Simulation summary

- Al₄Mn (110) surface [#87], 4.4 Å thick: PBEsol+SOC theoretical E_gap 0.00 eV